DFT results

Crystal & Symmetry & Method & Maximum long-time d-shell magnetic moment in the paramagnetic phase [μB] & Instantaneous d-shell moment (maximum over sites) [μB] \\
\hline
MnPd₈ & I4/mmm & PBEsol+DMFT & 4.179 & 4.249 \\